Relaxed structures from a DFT study of an O vacancy holding one H in amorphous In-Sc oxide (In:Sc = 5:1)

They can include metastable forms and reference structures, such as a clean host or a free molecule. Learned potentials proposed many of the starting structures, and made any amorphous part.

A periodic cell (HIn50O89Sc10, charge +1), relaxed in r2SCAN:
150
Lattice="12.5075 0 0 0 12.5075 0 0 0 12.5075" pbc="T T T"
O 0.378 11.512 0.303
O 0.408 5.609 0.609
Sc 10.859 12.348 0.559
O 11.058 7.649 0.668
O 5.38 10.95 0.658
O 8.385 3.246 0.816
In 8.063 5.402 0.886
In 7.45 11.506 0.873
In 2.068 6.883 1.026
In 1.168 3.698 1.147
O 3.675 8.375 1.135
In 12.401 9.406 1.066
O 10.432 10.242 1.125
O 6.518 1.106 1.177
O 11.575 3.235 1.184
In 4.502 0.394 1.289
In 5.719 7.582 1.317
O 7.878 7.608 1.336
O 5.861 5.505 1.354
O 9.075 0.208 1.512
O 2.852 11.563 1.628
In 4.493 3.966 1.873
O 2.697 5.139 2.19
O 9.649 5.56 2.243
In 11.591 6.195 2.184
Sc 4.171 10.121 2.184
In 1.117 12.471 2.161
In 8.143 1.913 2.354
O 4.015 2.002 2.443
O 0.635 7.765 2.392
O 11.593 0.457 2.525
O 1.225 2.185 2.621
O 7.881 10.445 2.829
Sc 11.518 2.587 3.05
O 5.604 8.763 3.014
O 12.486 10.437 3.081
In 10.014 10.504 3.126
O 4.996 11.79 3.326
O 12.105 4.631 3.526
In 7.826 8.158 3.486
O 9.568 2.705 3.768
O 6.939 3.02 3.815
O 4.589 4.104 4.024
O 7.425 6.185 3.989
In 1.159 8.946 4.032
In 5.218 1.881 4.133
In 9.174 4.921 4.063
O 9.831 8.625 4.055
O 3.132 9.721 4.083
In 3.053 5.54 4.313
O 1.573 12.415 4.333
In 6.731 11.076 4.475
In 11.989 12.268 4.637
In 1.806 2.102 4.711
O 12.148 1.903 4.893
O 1.684 7.005 4.901
O 10.058 11.581 4.867
In 3.479 11.754 4.896
O 6.809 0.642 5.027
Sc 6.177 4.988 4.991
In 4.723 8.622 5.081
O 4.732 6.546 5.187
O 6.831 8.985 5.24
O 10.43 6.11 5.321
O 3.701 1.341 5.411
O 1.865 4.165 5.399
In 8.2 2.219 5.513
In 12.418 5.247 5.481
O 8.163 4.317 5.808
In 10.711 8.193 5.932
O 0.186 9.137 5.864
O 5.073 11.007 6
O 7.809 11.12 6.642
O 9.663 1.433 6.741
O 11.891 12.245 6.816
O 1.381 2.054 6.945
O 5.463 4.649 6.916
Sc 1.696 7.605 6.892
O 3.683 8.477 6.92
Sc 9.74 11.71 6.922
In 11.754 2.025 6.958
O 11.331 4.127 7.038
In 9.366 5.401 7.143
O 12.429 6.653 7.103
In 6.243 12.479 7.092
O 9.011 7.604 7.154
In 7.469 9.059 7.208
In 2.602 3.775 7.402
O 7.043 1.84 7.538
O 2.697 5.906 7.595
O 10.582 9.757 7.576
In 0.108 10.489 7.599
In 4.729 6.494 7.715
In 2.481 0.602 7.941
O 6.143 7.88 8.334
O 1.491 9.12 8.308
O 3.775 2.416 8.46
In 5.831 3.373 8.511
H 4.294 12.054 8.535
O 8.216 4.163 8.562
In 8.961 2.065 8.725
In 12.117 5.252 8.717
Sc 3.626 9.459 8.735
O 5.195 11.748 8.79
O 9.338 12.389 8.863
O 11.363 1.926 9.006
O 10.215 6.162 8.973
O 1.39 4.111 9.113
Sc 9.802 8.262 9.098
O 8.178 9.646 9.154
O 4.584 5.051 9.552
O 3.425 7.725 9.611
O 0.138 11.101 9.708
In 2.509 5.79 9.906
In 11.209 0.079 9.98
O 1.768 1.051 9.973
O 0.597 6.719 10.04
O 5.734 2.195 10.215
In 8.676 5.314 10.245
In 0.642 8.941 10.274
In 0.424 2.647 10.447
In 6.761 8.477 10.363
O 5.044 9.662 10.387
Sc 8.458 11.282 10.389
O 11.625 4.282 10.64
O 11.1 8.48 10.594
O 2.625 10.149 10.553
O 8.544 7.445 10.656
In 3.667 2.313 10.782
O 8.843 2.425 10.756
In 5.236 11.606 11.009
In 1.736 11.881 11.236
O 7.103 12.434 11.284
O 10.087 11.549 11.388
O 7.121 4.764 11.479
In 11.623 6.336 11.539
Sc 3.627 8.478 11.502
In 5.144 5.344 11.587
O 3.737 0.364 11.732
O 11.585 1.343 11.708
O 5.55 7.47 11.743
In 6.981 2.386 11.849
O 1.965 3.097 11.839
O 3.177 6.245 11.855
O 7.851 9.912 11.928
O 9.766 5.352 12.029
In 10.298 3.196 12.076
O 1.311 8.532 12.24
O 4.782 3.373 12.391
In 9.331 8.583 12.495

A periodic cell (HIn50O89Sc10, charge +1), relaxed in HSE06:
150
Lattice="12.5075 0 0 0 12.5075 0 0 0 12.5075" pbc="T T T"
O 0.382 11.521 0.29
O 0.41 5.588 0.616
Sc 10.881 12.335 0.558
O 11.049 7.641 0.652
O 5.381 10.965 0.66
O 8.392 3.252 0.81
In 8.07 5.409 0.878
In 7.438 11.526 0.85
In 2.06 6.878 1.031
O 6.539 1.119 1.139
In 1.164 3.672 1.145
O 3.665 8.392 1.123
In 12.393 9.385 1.1
O 11.57 3.221 1.186
O 10.445 10.237 1.162
In 4.515 0.404 1.282
O 5.87 5.516 1.343
In 5.707 7.58 1.286
O 7.862 7.607 1.331
O 9.08 0.164 1.567
O 2.881 11.581 1.629
In 4.496 3.991 1.865
O 2.7 5.141 2.2
O 9.649 5.572 2.239
In 11.593 6.172 2.17
Sc 4.182 10.134 2.195
In 1.122 12.398 2.183
In 8.15 1.917 2.338
O 4.078 2.022 2.42
O 0.614 7.721 2.42
O 11.611 0.435 2.533
O 1.226 2.182 2.631
O 7.78 10.479 2.835
Sc 11.527 2.563 3.046
O 5.578 8.707 3.002
O 0.13 10.44 3.023
In 9.869 10.597 3.092
O 4.986 11.789 3.34
O 12.05 4.622 3.549
In 7.752 8.173 3.487
O 9.574 2.705 3.747
O 6.958 3.011 3.809
O 4.622 4.125 4.014
O 7.45 6.197 4.014
O 9.73 8.705 4.028
In 1.19 8.937 4.032
In 5.227 1.91 4.135
In 9.202 4.944 4.061
O 3.159 9.748 4.1
In 3.077 5.52 4.326
O 1.573 12.417 4.359
In 6.678 11.1 4.513
In 11.999 12.261 4.635
In 1.792 2.099 4.714
O 12.14 1.894 4.902
O 1.875 7.102 4.891
O 10.085 11.571 4.858
In 3.486 11.782 4.915
O 6.819 0.669 5.039
Sc 6.21 4.992 5
In 4.672 8.569 5.07
O 4.765 6.517 5.229
O 10.438 6.146 5.343
O 6.75 9.014 5.252
O 3.69 1.378 5.37
O 1.857 4.167 5.397
In 8.228 2.23 5.496
In 12.364 5.157 5.506
O 8.207 4.316 5.79
O 0.125 9.074 5.83
In 10.622 8.252 5.858
O 5.068 11.114 6.055
O 7.815 11.118 6.633
O 9.659 1.418 6.739
O 11.892 12.209 6.803
O 5.561 4.652 6.936
Sc 1.729 7.557 6.877
O 3.701 8.482 6.943
Sc 9.737 11.716 6.919
O 1.374 2.045 6.955
In 11.75 1.992 6.966
In 6.293 0.009 7.109
O 11.294 4.089 7.054
In 9.365 5.415 7.145
O 0.061 6.499 7.091
O 8.989 7.624 7.134
In 7.439 9.064 7.204
In 2.554 3.772 7.417
O 10.552 9.755 7.55
O 7.07 1.872 7.559
O 2.764 5.881 7.6
In 0.069 10.439 7.584
In 4.774 6.466 7.714
In 2.491 0.597 7.96
O 6.175 7.843 8.341
O 1.45 9.083 8.29
O 3.756 2.44 8.47
In 5.795 3.35 8.51
H 4.355 11.989 8.505
O 8.295 4.174 8.574
In 8.976 2.076 8.729
In 12.108 5.231 8.731
Sc 3.547 9.434 8.74
O 5.268 11.893 8.832
O 10.232 6.192 8.949
O 9.345 12.383 8.865
O 11.372 1.9 9.006
O 1.387 4.117 9.136
Sc 9.784 8.268 9.086
O 8.159 9.654 9.149
O 4.59 5.065 9.557
O 3.384 7.727 9.627
O 0.119 11.088 9.681
In 2.512 5.797 9.903
In 11.207 0.064 9.986
O 1.763 1.04 9.982
O 0.588 6.704 10.056
O 5.724 2.235 10.239
In 8.682 5.343 10.238
In 6.743 8.494 10.346
In 0.622 8.928 10.281
O 5.012 9.682 10.351
Sc 8.468 11.274 10.39
In 0.42 2.632 10.451
O 11.623 4.266 10.642
O 8.527 7.457 10.644
O 11.088 8.485 10.563
O 2.574 10.123 10.565
In 3.664 2.312 10.807
O 8.846 2.409 10.762
In 5.238 11.612 11.003
In 1.728 11.874 11.227
O 7.107 12.405 11.275
O 10.085 11.56 11.403
O 7.131 4.785 11.479
In 11.632 6.33 11.544
Sc 3.613 8.476 11.505
In 5.15 5.355 11.573
O 3.743 0.36 11.729
O 11.571 1.34 11.703
O 5.539 7.487 11.723
In 6.994 2.419 11.84
O 1.95 3.067 11.848
O 3.175 6.254 11.859
O 7.868 9.911 11.933
O 9.772 5.354 12.013
In 10.3 3.197 12.069
O 1.269 8.515 12.259
O 4.757 3.414 12.386
In 9.321 8.569 12.501

A periodic cell (HIn50O89Sc10, charge +1), relaxed in r2SCAN:
150
Lattice="12.5075 0 0 0 12.5075 0 0 0 12.5075" pbc="T T T"
O 0.395 11.519 0.345
O 0.435 5.634 0.614
O 5.377 10.956 0.648
Sc 10.852 12.322 0.578
O 11.061 7.633 0.692
O 8.42 3.238 0.827
In 7.426 11.477 0.837
In 8.087 5.388 0.893
In 2.089 6.915 1.034
O 6.548 1.109 1.127
In 1.188 3.73 1.146
O 3.688 8.409 1.098
In 12.387 9.401 1.102
O 10.418 10.221 1.139
In 4.536 0.4 1.23
O 11.592 3.28 1.179
O 5.876 5.487 1.339
In 5.727 7.563 1.273
O 7.879 7.583 1.357
O 9.057 0.145 1.534
O 2.88 11.613 1.708
In 4.505 3.947 1.877
In 1.138 0.076 2.123
Sc 4.213 10.146 2.148
O 2.729 5.159 2.203
In 11.597 6.188 2.19
In 8.171 1.882 2.344
O 9.659 5.542 2.27
O 4.046 1.976 2.43
O 0.645 7.748 2.449
O 11.593 0.514 2.502
O 1.245 2.236 2.633
O 7.83 10.391 2.856
Sc 11.52 2.615 3.034
O 5.551 8.653 3.006
In 9.964 10.436 3.142
O 12.375 10.417 3.133
O 5.069 11.807 3.379
O 12.152 4.638 3.521
In 7.751 8.133 3.527
O 9.578 2.693 3.77
O 6.956 2.905 3.836
O 4.62 4.078 4.02
O 7.407 6.144 4.035
In 1.183 9.009 4.024
O 3.147 9.806 4.015
In 5.219 1.795 4.136
In 9.151 4.891 4.079
O 9.762 8.586 4.11
In 3.101 5.502 4.337
O 1.482 12.45 4.28
In 6.774 11.087 4.554
In 11.895 12.301 4.577
In 1.78 2.107 4.751
O 9.949 11.605 4.841
In 3.394 11.788 4.772
O 12.128 1.962 4.907
O 2.257 7.322 4.876
In 4.558 8.42 4.936
Sc 6.202 4.893 5.049
O 6.713 0.61 5.223
O 6.676 9.004 5.255
O 3.665 1.312 5.4
O 1.87 4.195 5.424
O 10.424 6.044 5.358
O 4.831 6.438 5.381
In 8.198 2.144 5.545
In 12.329 5.041 5.527
O 8.162 4.25 5.833
In 10.745 8.159 5.928
O 0.226 9.05 5.868
O 4.954 11.102 6.048
H 4.608 10.319 6.544
O 7.726 11.086 6.7
O 11.837 12.218 6.748
O 9.682 1.399 6.759
O 5.449 4.492 6.944
Sc 1.794 7.632 6.874
O 3.824 8.798 6.907
Sc 9.721 11.657 6.936
In 11.803 1.945 6.994
O 1.437 2.029 6.966
O 0.095 6.535 6.992
O 11.299 4.055 7.116
O 9.04 7.593 7.132
In 9.347 5.374 7.167
In 7.452 8.979 7.181
In 6.171 12.472 7.321
In 2.657 3.763 7.422
O 2.798 5.944 7.587
O 10.645 9.743 7.566
In 0.206 10.537 7.559
O 7.099 1.794 7.659
In 4.837 6.411 7.736
In 2.659 0.513 7.959
O 1.493 9.09 8.32
O 6.307 7.685 8.361
O 3.807 2.379 8.475
In 5.859 3.307 8.574
O 8.242 4.159 8.598
In 9.013 2.043 8.745
In 12.158 5.255 8.713
O 4.696 11.854 8.681
Sc 3.582 9.605 8.777
O 9.376 12.344 8.869
O 11.385 1.886 9.032
O 10.261 6.179 8.951
O 1.445 4.135 9.119
Sc 9.827 8.27 9.085
O 8.194 9.625 9.123
O 4.606 5.012 9.568
O 3.481 7.771 9.587
O 0.157 11.085 9.718
O 1.808 1.026 9.944
In 2.548 5.853 9.881
In 11.224 0.045 10.008
O 0.609 6.731 10.024
In 8.693 5.344 10.249
O 5.725 2.103 10.263
In 6.779 8.485 10.348
In 0.631 8.95 10.286
O 5.092 9.718 10.325
In 0.45 2.63 10.425
Sc 8.479 11.237 10.386
O 11.657 4.277 10.632
O 11.095 8.468 10.613
O 2.615 10.147 10.604
O 8.564 7.446 10.661
In 3.65 2.312 10.789
O 8.871 2.381 10.776
In 5.202 11.747 10.768
O 7.104 12.384 11.222
In 1.729 11.893 11.251
O 10.095 11.525 11.409
O 7.137 4.735 11.477
In 11.65 6.341 11.542
Sc 3.676 8.504 11.474
In 5.155 5.336 11.593
O 3.719 0.362 11.74
O 11.605 1.324 11.73
O 5.572 7.47 11.712
O 3.194 6.271 11.849
In 7.009 2.397 11.854
O 1.95 3.049 11.858
O 7.866 9.879 11.927
O 9.789 5.348 12.028
In 10.33 3.189 12.064
O 1.264 8.528 12.265
O 4.765 3.376 12.386
In 9.337 8.553 12.505

A periodic cell (HIn50O89Sc10, charge +1), relaxed in HSE06:
150
Lattice="12.5075 0 0 0 12.5075 0 0 0 12.5075" pbc="T T T"
In 9.334 8.54 0
O 0.417 11.54 0.35
O 0.441 5.63 0.622
Sc 10.862 12.314 0.58
O 11.055 7.628 0.689
O 5.402 10.965 0.68
O 8.425 3.256 0.818
In 7.439 11.489 0.814
In 8.096 5.395 0.886
In 2.089 6.921 1.029
O 6.566 1.13 1.076
In 1.18 3.725 1.144
O 3.692 8.42 1.082
In 12.38 9.395 1.13
In 4.564 0.399 1.225
O 11.59 3.278 1.186
O 10.426 10.22 1.154
O 5.89 5.491 1.334
In 5.722 7.558 1.262
O 7.87 7.584 1.353
O 9.058 0.148 1.528
O 2.908 11.643 1.742
In 4.509 3.971 1.873
In 1.157 0.091 2.118
O 2.737 5.171 2.212
In 11.604 6.174 2.18
Sc 4.224 10.148 2.156
In 8.176 1.893 2.317
O 9.661 5.561 2.268
O 4.112 1.993 2.405
O 11.615 0.505 2.497
O 0.644 7.728 2.458
O 1.255 2.244 2.638
O 7.815 10.406 2.869
Sc 11.521 2.605 3.038
O 5.536 8.622 3.006
In 9.936 10.437 3.14
O 12.379 10.379 3.145
O 5.077 11.789 3.382
O 12.102 4.637 3.548
In 7.715 8.145 3.526
O 9.58 2.7 3.745
O 6.972 2.88 3.828
O 4.657 4.105 4.017
In 1.183 8.98 4.039
O 3.14 9.798 4.012
In 5.222 1.826 4.141
In 9.192 4.918 4.081
O 7.439 6.158 4.05
O 9.712 8.604 4.114
O 1.482 12.442 4.271
In 3.119 5.496 4.35
In 6.761 11.099 4.559
In 11.908 12.276 4.565
In 3.398 11.796 4.736
In 1.758 2.098 4.759
O 9.972 11.594 4.834
O 12.118 1.931 4.903
O 2.266 7.307 4.887
In 4.545 8.424 4.957
Sc 6.232 4.922 5.054
O 6.71 0.623 5.235
O 3.647 1.321 5.342
O 6.649 9.024 5.26
O 1.878 4.187 5.414
O 10.445 6.074 5.386
O 4.84 6.445 5.394
In 8.209 2.154 5.522
In 12.341 5.049 5.538
O 8.206 4.251 5.808
In 10.692 8.192 5.912
O 0.199 9.001 5.869
O 4.933 11.133 6.042
H 4.576 10.362 6.537
O 7.73 11.083 6.69
O 11.837 12.194 6.738
O 9.662 1.396 6.755
Sc 1.81 7.619 6.887
O 3.773 8.843 6.895
Sc 9.721 11.668 6.923
In 11.78 1.934 6.985
O 1.406 2.033 6.964
O 5.578 4.525 6.968
O 0.175 6.466 7.025
O 11.318 4.049 7.11
O 9.018 7.593 7.139
In 9.375 5.364 7.167
In 7.443 8.986 7.178
In 6.188 12.465 7.316
In 2.582 3.76 7.439
O 10.623 9.739 7.548
O 2.839 5.923 7.591
In 0.175 10.51 7.567
O 7.087 1.79 7.689
In 4.87 6.374 7.752
In 2.609 0.493 7.958
O 1.462 9.079 8.326
O 6.256 7.74 8.352
O 3.774 2.394 8.459
In 5.791 3.262 8.559
O 8.338 4.151 8.598
In 9.002 2.04 8.748
In 12.155 5.249 8.729
O 4.765 11.826 8.683
Sc 3.566 9.604 8.778
O 10.276 6.191 8.941
O 9.383 12.34 8.865
O 11.394 1.871 9.023
Sc 9.813 8.259 9.084
O 8.185 9.622 9.123
O 1.439 4.145 9.152
O 4.609 5.021 9.568
O 3.459 7.779 9.581
O 0.14 11.085 9.717
In 2.553 5.866 9.876
In 11.218 0.047 10.012
O 1.81 1.032 9.968
O 0.61 6.72 10.05
In 8.705 5.343 10.244
O 5.694 2.128 10.285
In 6.77 8.493 10.341
In 0.621 8.94 10.296
In 0.437 2.621 10.435
O 5.072 9.712 10.355
Sc 8.496 11.225 10.381
O 11.653 4.268 10.64
O 8.547 7.439 10.643
O 11.089 8.46 10.597
O 2.591 10.128 10.607
In 3.63 2.297 10.824
O 8.87 2.373 10.779
In 5.21 11.745 10.751
In 1.726 11.878 11.236
O 7.107 12.349 11.197
O 10.1 11.536 11.413
O 7.143 4.741 11.469
In 11.653 6.341 11.549
Sc 3.683 8.495 11.466
In 5.161 5.341 11.58
O 3.733 0.342 11.74
O 11.587 1.33 11.725
O 5.578 7.464 11.705
In 7.018 2.425 11.837
O 3.194 6.285 11.844
O 1.926 3.02 11.876
O 7.891 9.876 11.927
O 9.792 5.352 12.018
In 10.33 3.19 12.065
O 1.227 8.531 12.285
O 4.723 3.421 12.381

A periodic cell (HIn50O89Sc10, charge +1), relaxed in r2SCAN:
150
Lattice="12.5075 0 0 0 12.5075 0 0 0 12.5075" pbc="T T T"
O 0.318 11.492 0.34
O 0.476 5.592 0.602
O 11.088 7.621 0.635
Sc 10.86 12.319 0.591
O 5.379 10.943 0.74
In 7.419 11.475 0.809
O 8.443 3.267 0.858
In 8.096 5.428 0.919
In 2.109 6.902 1.02
O 6.587 1.125 1.094
O 3.669 8.439 1.124
In 12.39 9.388 1.078
O 10.415 10.198 1.149
In 4.589 0.419 1.221
O 11.617 3.297 1.223
In 1.228 3.677 1.167
O 5.866 5.584 1.345
O 7.877 7.617 1.346
In 5.719 7.671 1.309
O 2.808 11.655 1.329
O 9.059 0.116 1.563
In 4.55 4.003 1.892
O 2.732 5.142 2.195
In 11.632 6.151 2.167
Sc 4.158 10.18 2.196
In 1.106 12.449 2.213
O 9.67 5.61 2.284
In 8.179 1.875 2.353
O 4.063 2.023 2.369
O 0.637 7.734 2.387
O 11.574 0.488 2.539
O 1.247 2.178 2.662
O 7.802 10.415 2.812
O 5.549 8.799 3.041
Sc 11.55 2.606 3.069
O 0.032 10.451 3.063
In 9.904 10.532 3.108
O 4.858 11.886 3.355
In 7.814 8.103 3.497
O 12.138 4.63 3.558
O 9.583 2.693 3.776
O 6.928 2.901 3.816
O 4.613 4.094 4.027
O 7.42 6.114 3.968
O 9.804 8.622 4.011
In 1.167 8.918 4.013
In 5.189 1.75 4.096
In 9.182 4.872 4.073
O 3.099 9.751 4.063
In 3.087 5.516 4.34
O 1.538 12.425 4.33
In 6.663 11.036 4.45
In 11.922 12.302 4.615
In 1.814 2.081 4.777
O 9.986 11.597 4.849
O 12.157 1.933 4.932
O 1.829 7.052 4.909
Sc 6.181 4.936 5.016
O 6.752 0.561 5.089
In 4.703 8.636 5.098
In 3.375 11.706 5.067
O 6.863 8.933 5.232
O 4.789 6.54 5.268
O 10.428 6.056 5.352
O 3.715 1.323 5.473
In 8.16 2.151 5.53
O 1.895 4.149 5.451
In 12.404 5.151 5.532
O 8.145 4.263 5.82
O 0.124 8.986 5.808
In 10.627 8.156 5.875
O 5.065 10.845 5.934
O 7.745 11.102 6.726
O 9.656 1.424 6.762
O 11.836 12.219 6.768
O 5.383 4.554 6.92
Sc 1.723 7.56 6.9
Sc 9.68 11.694 6.926
O 1.442 1.985 7.021
In 11.791 1.961 7.002
O 3.7 8.472 6.963
O 11.311 4.059 7.082
O 0.026 6.512 7.134
In 6.106 12.415 7.125
In 9.369 5.338 7.162
O 9.003 7.534 7.162
In 7.476 9.017 7.201
In 0.067 10.411 7.403
In 2.645 3.732 7.453
O 10.533 9.724 7.492
O 7.025 1.775 7.557
O 2.754 5.886 7.65
In 4.769 6.493 7.648
In 2.654 0.506 8.042
O 1.458 9.135 8.267
O 6.199 7.806 8.352
In 5.897 3.363 8.526
O 3.754 2.371 8.611
O 8.157 4.156 8.581
O 4.641 11.923 8.552
In 8.921 2.033 8.73
Sc 3.592 9.595 8.696
In 12.154 5.161 8.756
O 9.366 12.379 8.885
O 11.394 1.933 9.041
O 10.246 6.099 8.988
Sc 9.817 8.208 9.089
O 8.214 9.613 9.137
O 1.464 4.068 9.187
O 12.483 11.049 9.525
H 0.777 11.627 9.542
O 4.619 5.009 9.606
O 3.382 7.843 9.654
In 2.564 5.846 9.895
In 11.181 0.138 10.047
O 1.536 0.65 10.001
O 0.621 6.693 10.037
O 5.841 2.144 10.22
In 8.69 5.311 10.257
In 6.758 8.538 10.348
In 0.692 8.9 10.254
O 5.066 9.827 10.286
Sc 8.521 11.212 10.379
In 0.5 2.542 10.455
O 11.14 8.498 10.536
O 2.537 10.238 10.55
In 5.291 11.901 10.555
O 11.723 4.229 10.694
O 8.544 7.44 10.652
In 3.796 2.485 10.815
O 8.883 2.476 10.754
O 7.16 12.38 11.205
O 10.132 11.507 11.407
O 7.152 4.793 11.522
In 11.674 6.303 11.539
Sc 3.647 8.614 11.486
In 5.19 5.444 11.61
O 3.904 0.494 11.658
O 5.545 7.581 11.734
In 2.04 11.905 11.695
O 11.55 1.353 11.783
In 7.04 2.479 11.872
O 2.004 2.88 11.898
O 3.212 6.258 11.858
O 7.876 9.875 11.918
O 9.804 5.352 12.032
In 10.356 3.209 12.096
O 1.327 8.552 12.244
O 4.864 3.449 12.396
In 9.347 8.547 12.496

A periodic cell (HIn50O89Sc10, charge +1), relaxed in HSE06:
150
Lattice="12.5075 0 0 0 12.5075 0 0 0 12.5075" pbc="T T T"
In 9.337 8.542 0.02
O 0.323 11.499 0.327
O 0.479 5.569 0.605
O 11.088 7.618 0.612
Sc 10.88 12.304 0.591
O 5.376 10.964 0.736
In 7.407 11.498 0.783
O 8.446 3.276 0.851
In 8.109 5.434 0.913
In 2.104 6.89 1.02
O 6.605 1.133 1.051
O 3.665 8.445 1.117
In 12.395 9.369 1.093
In 4.598 0.429 1.216
O 11.617 3.283 1.218
In 1.226 3.649 1.156
O 10.429 10.191 1.191
O 5.88 5.582 1.345
In 5.706 7.654 1.298
O 2.824 11.672 1.322
O 7.865 7.617 1.355
O 9.062 0.091 1.59
In 4.552 4.022 1.887
O 2.738 5.143 2.206
In 11.638 6.126 2.151
Sc 4.168 10.186 2.198
In 1.11 12.373 2.235
In 8.187 1.88 2.332
O 9.676 5.618 2.279
O 4.118 2.041 2.352
O 0.629 7.682 2.407
O 11.591 0.46 2.552
O 1.244 2.178 2.667
O 7.716 10.463 2.818
O 5.537 8.761 3.03
O 0.192 10.421 2.982
Sc 11.557 2.593 3.062
In 9.783 10.605 3.086
O 4.845 11.886 3.353
In 7.751 8.117 3.509
O 12.085 4.621 3.578
O 9.587 2.697 3.751
O 6.948 2.861 3.809
O 4.651 4.116 4.021
O 7.453 6.124 3.988
O 9.715 8.692 4.006
In 1.198 8.895 4.009
In 5.191 1.772 4.1
In 9.214 4.883 4.071
O 3.122 9.765 4.072
In 3.11 5.507 4.351
O 1.515 12.425 4.353
In 6.608 11.061 4.471
In 11.912 12.326 4.627
In 1.792 2.086 4.775
O 10.001 11.598 4.842
O 12.14 1.941 4.941
O 1.959 7.115 4.917
Sc 6.205 4.963 5.025
O 6.732 0.573 5.124
In 4.67 8.625 5.107
In 3.367 11.73 5.073
O 6.811 8.959 5.246
O 4.812 6.54 5.279
O 3.687 1.349 5.42
O 1.894 4.157 5.442
O 10.433 6.082 5.37
In 8.164 2.153 5.523
In 12.372 5.102 5.546
O 8.178 4.258 5.8
In 10.57 8.196 5.827
O 0.085 8.961 5.772
O 5.044 10.891 5.952
O 7.743 11.099 6.746
O 9.641 1.42 6.766
O 11.827 12.199 6.762
O 5.492 4.594 6.937
Sc 1.76 7.533 6.903
Sc 9.673 11.698 6.928
O 1.421 1.996 7.019
In 11.776 1.951 7.012
O 3.725 8.471 6.994
O 11.291 4.048 7.093
O 0.123 6.424 7.125
In 9.362 5.347 7.161
O 8.992 7.549 7.15
In 7.463 9.019 7.205
In 6.117 12.414 7.157
In 0.039 10.379 7.386
In 2.59 3.728 7.467
O 10.513 9.726 7.465
O 7.026 1.778 7.58
O 2.803 5.865 7.652
In 4.802 6.482 7.662
In 2.641 0.498 8.039
O 1.438 9.125 8.247
O 6.221 7.795 8.365
In 5.886 3.364 8.521
O 3.742 2.394 8.608
O 8.198 4.16 8.591
O 4.681 11.924 8.588
In 8.906 2.028 8.737
Sc 3.566 9.593 8.709
In 12.145 5.155 8.762
O 9.373 12.375 8.89
O 11.409 1.91 9.043
O 10.25 6.113 8.969
Sc 9.814 8.211 9.084
O 8.208 9.608 9.145
O 1.453 4.079 9.202
O 12.483 11.065 9.495
H 0.777 11.633 9.516
O 4.625 5.042 9.604
O 3.324 7.851 9.661
In 2.568 5.847 9.894
O 1.545 0.657 10.013
O 0.617 6.674 10.049
In 11.18 0.128 10.053
O 5.84 2.207 10.232
In 0.7 8.882 10.247
In 8.699 5.328 10.254
O 5.047 9.789 10.295
In 6.763 8.529 10.35
Sc 8.532 11.2 10.378
In 0.498 2.534 10.454
O 11.159 8.509 10.483
O 2.522 10.23 10.568
In 5.273 11.843 10.586
O 11.719 4.217 10.688
O 8.555 7.447 10.661
In 3.799 2.472 10.819
O 8.881 2.459 10.758
O 7.143 12.337 11.172
O 10.13 11.518 11.42
O 7.163 4.817 11.524
In 11.684 6.292 11.541
Sc 3.638 8.591 11.488
In 5.193 5.444 11.598
O 3.91 0.49 11.655
O 5.548 7.573 11.73
In 2.038 11.908 11.692
O 11.54 1.349 11.779
In 7.046 2.519 11.864
O 2.002 2.882 11.888
O 3.214 6.268 11.858
O 7.895 9.877 11.931
O 9.813 5.344 12.019
In 10.36 3.203 12.085
O 1.303 8.531 12.25
O 4.841 3.479 12.39
